Calculated properties

| Crystal | Space group | Case | Method | Remark | Result |
|---|---|---|---|---|---|
| amorphous Ta2O5 with a surface OH density of 4.7 nm⁻² | - | Cl atom (in Cl3Si; bonded to Si; one of 3 alike) of reacted SiCl4 (split into Cl3Si (on O) and Cl (with no bond to the surface)), coverage = 0.79/nm2 | r2SCAN+rVV10 | one small patch, and a learned potential made the glass; the surface is metastable, as it has a lower form; other products may be lower | bond length Cl-Si 2.03 Å; height above the adsorbate-free surface's top heavy atom -0.7 Å |
| antipolar Pbca HfO2 co-doped with 6.25% Gd on the cation sublattice and 3.12% F on the anion sublattice | - | 0 GPa, Hf30Gd2O62F2 quasirandom supercell, single configuration | HSE06 on r2SCAN+rVV10 geometries | not checked against measurements; 4f levels left out | highest filled level relative to the polar Pca21 phase's (aligned at the anions) -0.13 eV; lowest empty level relative to the polar Pca21 phase's (aligned at the anions) -0.20 eV |
| second transition state in the aqueous cleavage of the Si-O bond of Si(OH)2F-OH by OH⁻ | - | 3 further explicit waters, etchant at 1 mol/L, associative path; at this point: Si-O breaks and 2 H transfers | B3LYP-D4/C-PCM | - | Si-O distance (bond to the leaving group) 2.148 Å; magnitude of the imaginary frequency 208 cm-1 |
| 4H-silicon carbide | P63mc, #186 | beryllium–hydrogen complex (Be_{Si}–H_{i}), 4H polytype, charge 0, spin 1/2, on the quasi-cubic site of Si, about C1 symmetry, nucleus: Si with 4 C at 1.87 to 1.92 Å, 1.87 Å from the atom with the most spin | r2SCAN on HSE06 geometries | - | net spin on the atom (in its Voronoi cell) 0.002 electrons |
| polar Pca2₁ Hf0.5Zr0.5O2 containing Sr on 3.12% of cation sites together with compensating O-site vacancies on 1.56% of O sites | - | (111)-oriented film at -2% epitaxial strain, biaxial, one Zr16Hf15SrO63 special quasirandom structure, uniform switching in which polar layers become spacers and vice versa | DFT-r2SCAN | not checked against measurements | switching barrier 42.2 meV per formula unit; energy of the reversed state relative to the start, with the dopants left in place 28.3 meV per formula unit; spontaneous polarization (half the charge switched along c) 49.3 μC/cm² |
| low quartz (silica) | - | carbon–gallium complex (CSi–GaSi), energetically preferred configuration in each charge state | DD-r2SCAN | not checked against measurements | relaxation volume (charge -1, Fermi level at the valence band top) -17.3 Å³; relaxation volume (charge -1, Fermi level at the conduction band bottom) -38.0 Å³; slope of the formation energy with tensile biaxial strain in the (001) plane (charge -1, Fermi level at the valence band top) 59 meV/%; slope of the formation energy with tensile strain under uniaxial stress along [100] (charge -1, Fermi level at the valence band top, minimum over orientations) -13 meV/%; slope of the formation energy with tensile strain under uniaxial stress along [100] (charge -1, Fermi level at the valence band top, maximum over orientations) 60 meV/% |
| a free-standing (100) film of 6 cation layers cut from β (C2/m) Ga2O3 | - | indexed on a 12.2 × 3.0 × 5.8 Å cell, 2×1 cell, bare, doped with 2 N for O and 1 O vacancy per 35 Å² cell, dopants in the second cation layer | LDA on r2SCAN+rVV10 geometries | the same calculation in r2SCAN+rVV10 missed its lab check | segregation energy from the film's middle (negative if favorable) 0.279 eV per N |
| zinc selenide (ZnSe) | - | lithium–vacancy complex (LiZn–VSe), charge -1, atom: Se with 3 Zn at 2.41 Å and 1 Li at 2.47 Å, 2.5 Å from the defect | PBEsol ΔSCF on r2SCAN geometries | such values missed their lab check, which had only other elements | core-level Se 3d binding-energy shift (relative to the perfect crystal) -0.66 eV |
| heavily doped InAs (F-43m) with 3.12% substitution of In by Mn ([Mn] = 5.6×10²⁰ cm⁻³) | - | ordered neutral dopants, r2SCAN+rVV10 lattice parameters of the pristine host, spin-orbit coupling neglected | TASK on r2SCAN geometries | the same calculation in HSE06 missed its lab check | theoretical change in the band gap (undoped host with as many holes in jellium) 0.012 eV; rise of the absorption edge (undoped host with as many holes in jellium) 0.376 eV; optical effective mass (undoped host with as many holes in jellium) 0.462 m_e; unscreened plasma energy (undoped host with as many holes in jellium) 1.29 eV |
| unsupported (010) nanosheet comprising 6 cationic layers of orthorhombic Pca21-Hf0.5Zr0.5O2 | - | each surface takes up 2 O as peroxide per 27 Å² cell, polar direction c, Hf and Zr ordered in alternate layers | LDA on r2SCAN+rVV10 geometries | not checked against measurements; the bare film is only metastable | energy change from the bare film (per O added as a peroxide, taking up O2, negative if favorable) -0.221 eV |
| non-crystalline In–Ga–Zn oxide with [In]:[Ga]:[Zn] = 2:1:2 | - | O atom (bonded to 2 In, 1 Ga and 1 Zn; 3.09 Å from the defect) at interstitial H (charge -1; as a hydroxyl; nearest metals Zn at 2.4 Å, In at 2.5 Å, Zn at 2.6 Å, Zn at 3.0 Å and In at 3.0 Å) | DFT-r2SCAN | not checked against measurements; a learned potential made the glass; it may ionize in a larger cell; metals trap two of the electrons, and in HSE06 such forms are almost never as stable as charge +1; includes a lasting rearrangement of the glass; without the cell's charged background, about 0.2 eV higher per unit of positive charge; with the core hole its sign may differ | initial-state O 1s binding-energy shift (relative to its element's mean in the defect-free film) 0.47 eV; initial-state O 1s binding-energy shift (relative to the same atom without the defect) -0.20 eV |
| ruthenium (Ru) | P63/mmc, #194 | isolated 1.17 nm thick (10-10) slab, 10-layer slab, Ru-terminated on both sides with an as-cut outer interlayer spacing of 0.78 Å, ordered Cl adlayer on the top surface at 8.7 atoms/nm² | RPBE on rescaled r2SCAN geometries | functionals differ widely on its moments | largest atomic magnetic moment 0.26 μB; lowest atomic magnetic moment (negative if opposed to the largest) -0.01 μB; net sum of the atomic magnetic moments (per 11-atom cell) 0.27 μB |
| amorphous indium zinc oxide with an atomic In:Zn ratio of 5:1 | - | O atom (bonded to 3 In; 3.35 Å from the defect) at interstitial H (charge +1; as a hydroxyl; nearest metals Zn at 2.4 Å, In at 2.6 Å, In at 2.7 Å, In at 3.0 Å and In at 3.1 Å) | LAK on r2SCAN geometries | such values missed their lab check; a learned potential made the glass | quadrupole coupling C_Q of ¹⁷O 5.51 MHz |
| nitrided SiO2 on Si0.75Ge0.25(110) strained to Si | - | O atom (bonded to 2 Si at 1.62 Å with an angle of 128°; 3.1 Å from the defect's centre; 2.1 Å into the amorphous SiO2 from the interface) at an N dangling bond (backed by two Si) with O in place of the N (charge 0; 0.1 Å into the amorphous SiO2 from the interface) in a stack | PBEsol ΔSCF on HSE06 geometries | atoms' shifts narrowly missed their lab check; one small model of the interface | core-level O 1s binding-energy shift (relative to the same atom without the defect) -0.27 eV; initial-state part of the O 1s shift (relative to the same atom without the defect) -0.36 eV; final-state (screening) part of the O 1s shift (relative to the same atom without the defect) 0.09 eV |
| S diffusion along the Σ3(111)[1-10] symmetric tilt GB in fcc Ir | - | - | RPBE | the same calculation in r2SCAN missed its lab check | migration barrier of the pair of substitutional S and a vacancy on Ir sites (along [1-10]) 2.11 eV; migration barrier of the pair of substitutional S and a vacancy on Ir sites (along [11-2]) 2.11 eV |
| Bi_5 cluster on the bare buckled-dimer Ge(100) surface in its p(2×2) cell | - | energetically best mounded or standing shape | r2SCAN+rVV10 | - | shortest Bi-Bi distance within the cluster 2.97 Å; shortest distance to a surface Ge atom 2.71 Å; net Bader charge on the cluster 0.24 e; net Hirshfeld spin moment on the cluster 0.8 μB; adhesion energy against the free cluster frozen in this shape (positive if bound) 6.28 eV |
| gas-phase ligand exchange Cu(iPr-amd) + SiCl4 → CuCl + SiCl3N(C(CH3)(NCH(CH3)2))(CH(CH3)2) | - | iPr-amd: N,N'-diisopropylacetamidinate | transition-state theory with Eckart tunneling on PBE0-D3(BJ)//ωB97X-D3(BJ) | not checked against measurements; overstated, as the saddle lies below the reactants; the pair may be trapped as a complex | log10 of the rate constant in cm³ molecule⁻¹ s⁻¹ (100 °C, high-pressure limit) -16.0; log10 of the rate constant in cm³ molecule⁻¹ s⁻¹ (200 °C, high-pressure limit) -16.0; log10 of the rate constant in cm³ molecule⁻¹ s⁻¹ (300 °C, high-pressure limit) -16.0; log10 of the rate constant in cm³ molecule⁻¹ s⁻¹ (400 °C, high-pressure limit) -15.9 |
| hexagonal boron nitride | - | oxygen–silicon complex (ON–SiB), at the measured lattice, charge -1, spin 1/2, about C1 symmetry, nucleus: B with 3 N at 1.42 to 1.46 Å, 2.58 Å from the atom with the most spin | PBEsol on HSE06 geometries | this charge is never the stable one | isotropic ¹¹B hyperfine coupling a 7.37 MHz; axial ¹¹B hyperfine coupling b (A∥ = a + 2b) 0.63 MHz; quadrupole coupling eQVzz/h of ¹¹B 3.41 MHz; net spin on the atom (in its Voronoi cell) 0.012 electrons |
| gas-phase dissociative ionization of YCl3(py) forming pyridine⁺ and neutral YCl3 plus 2 e⁻ | - | py: pyridine | PBE0-D3(BJ)//ωB97X-D3(BJ) | not checked against measurements | thermochemical threshold energy at 0 K 10.57 eV |
| amorphous In-Zn oxide (In:Zn = 1:2) | - | O atom (bonded to 1 In and 3 Zn at 1.91 to 2.22 Å), defect-free, quenched sample 5 | HSE06 on r2SCAN geometries | such values missed their lab check; a learned potential made the glass | quadrupole coupling C_Q of ¹⁷O 2.09 MHz |
| bond scission in adsorbed SiF2I2 yielding SiF2I* + I* on the Ni/Si termination of NiSi(010) (Miller indices for b < a < c) | - | - | r2SCAN+rVV10//rev-vdW-DF2 | not checked against measurements | reaction energy (each species adsorbed separately) -1.67 eV |
| wurtzite GaN | P63mc | interstitial Pt, charge +1, spin 1/2, about C1 symmetry, nucleus: Ga with 4 N at 1.89 to 2.10 Å and 1 Pt at 2.45 Å, 2.45 Å from the atom with the most spin | r2SCAN on HSE06 geometries | - | net spin on the atom (in its Voronoi cell) 0.001 electrons |
| non-crystalline In–Ga–Zn oxide with [In]:[Ga]:[Zn] = 1:1:4 | - | O atom (neighbours Ga at 1.87 Å (which has 4 O), Zn at 1.96 Å (4 O), In at 2.07 Å (4 O); 3.14 Å from the defect) at interstitial H (charge -1; as H on metal; nearest metals Zn at 1.9 Å, In at 1.9 Å, Zn at 2.2 Å, Zn at 2.5 Å and Zn at 3.2 Å) | HSE06 ΔSCF on r2SCAN geometries | not checked against measurements; a learned potential made the glass; usually not the lowest form at this charge; includes a lasting rearrangement of the glass; without the cell's charged background, about 0.2 eV higher per unit of positive charge | core-level O 1s binding-energy shift (relative to its element's mean in the defect-free film) -0.09 eV |
| ditungsten carbide (W2C) | P-31m, #162 | bismuth-on-tungsten substitution (BiW) | PBEsol on r2SCAN geometries | not checked against measurements | solution energy (against bulk Bi and bulk W) 5.55 eV |
| AlCpI adsorbed on Al/Cu-terminated η2-CuAl(001) (axes b < c < a) | - | - | rev-vdW-DF2 | an adsorbate has partly split | shortest bond from adsorbate Al to surface Cu 2.32 Å; shortest bond from adsorbate I to surface Al 2.69 Å; longest Al-C bond length within the adsorbate 2.38 Å; longest C-C bond length within the adsorbate 1.43 Å; Al-I bond length within the adsorbate 3.21 Å |
| amorphous indium gallium oxide with an atomic In:Ga ratio of 1:2 | - | In atom (neighbours O at 2.04, 2.15, 2.17, 2.31 and 2.34 Å; nearest metal Ga at 3.39 Å; 1.57 Å from the defect) at an O vacancy (charge +2; the missing O was bonded to 2 In and 1 Ga; nearest metals In at 1.6 Å, Ga at 2.6 Å, In at 2.6 Å, Ga at 3.1 Å and Ga at 3.6 Å) | DFT-r2SCAN | such values missed their lab check, which had only other elements; a learned potential made the glass; includes a lasting rearrangement of the glass | quadrupole coupling C_Q of ¹¹⁵In 245 MHz; field-gradient asymmetry η 0.11 |
| single Ge adatom on the Re(0001) surface | - | - | DFT-PBEsol | the same calculation in r2SCAN+rVV10 missed its lab check on barriers | hopping diffusion barrier in the easiest direction 0.168 eV |
| pseudomorphic Si on Si0.75Ge0.25(001) | - | Si atom (bonded to 4 Si at 2.36 to 2.37 Å; 2.9 Å from the defect's centre; 2.0 Å into the Si from the interface) at interstitial H (charge -1; 1.9 Å into the Si from the interface) in a stack | PBEsol ΔSCF on HSE06 geometries | atoms' shifts narrowly missed their lab check; one small model of the interface; the frozen core made Si's shifts 12% too large in test molecules; includes this model's interface dipole | core-level Si 2p binding-energy shift (relative to the mean line inside the Si0.75Ge0.25 without the defect) -0.24 eV; initial-state part of the Si 2p shift (relative to the mean line inside the Si0.75Ge0.25 without the defect) -0.26 eV; final-state (screening) part of the Si 2p shift (relative to the mean line inside the Si0.75Ge0.25 without the defect) 0.02 eV |
| reaction Co(tmeda)Cl* + Al(CH3)3Cl* → Co(tmeda)(CH3)Cl* + Al(CH3)2Cl* on Co(0001) | - | tmeda: tetramethylethylenediamine | harmonic transition-state theory on optB88-vdW//rev-vdW-DF2 | the same calculation in rev-vdW-DF2 missed its lab check on barriers; a pose with a barely broken bond is lower; a bond is so stretched that an adsorbate may be little more than its pieces; the barrier may be far too high, as the path may not begin at the reactant's lowest pose; the path's real top is probably higher; only an estimate, as no saddle converged; a reactant or product has no intact minimum | log10 of the forward rate constant in s⁻¹ (200 °C, per site at unit coverages) -0.1; log10 of the forward rate constant in s⁻¹ (300 °C, per site at unit coverages) 1.9; log10 of the forward rate constant in s⁻¹ (400 °C, per site at unit coverages) 3.3 |
| a Si vacancy near the interface of HfO2/SiO2 on Si0.75Ge0.25(001) strained to Si | - | 1.6 Å into the Si0.75Ge0.25 from interface 4, the lower (001) face of Si0.75Ge0.25 against SiO2, at a site bonded to 4 Si | DFT-HSE06 | one site in one model; one charge is only metastable; the defect moves or rebonds away from this site; includes a wider rearrangement of the stack; this method missed its lab check | vertical level above valence band of Si0.75Ge0.25 (charge +2 to +1) 0.04 eV; relaxation energy after the vertical transition (charge +2 to +1) 0.25 eV; mass-weighted displacement ΔQ between the charge states (+2/+1) 2.7 amu^½ Å |
| monoclinic HfO2 | P21/c | Mg on Hf's site next to a vacancy of O, on the O site with 3 Hf neighbours at a mean 2.08 Å, net spin 0 μB at charge +2 and 1 μB at charge +1 | DD-r2SCAN | one charge is never the lowest (negative U); such values missed their lab check | vertical emission energy if radiative (electron capture at charge +2) 0.91 eV |
| thermal ALD of Rh on Rh(100) from alternating pulses of (η5-C5H5)Rh(CO)2 and H2 | - | doses: 10 Pa for 2 s then 100 Pa for 10 s, with 5 s purges | a mean-field microkinetic model on RPBE//rev-vdW-DF2 (worse than guessing on published processes) | this model missed its lab check; the precursor already loosens a ligand as it lands; the model has no sink for the precursor's carbon, so any that stays limits growth; no growth of Rh, with solid C favoured; that may be false, as this functional puts deposition too far uphill | net Rh growth per cycle (100 °C) 0.021 atoms/nm²; net Rh growth per cycle (200 °C) 0.062 atoms/nm²; net Rh growth per cycle (300 °C) 0.054 atoms/nm²; net Rh growth per cycle (400 °C) 0.028 atoms/nm² |